Computed values

According to r2SCAN, orthorhombic BaCd2 in Imma, no. 74 has an E_form of -0.38 eV per atom.